* orthorhombic MgZnAlO2(BO3) (space group Pbam), (201) surface plane: r2SCAN (remark: may be polar) γ_surf 1.37 J/m²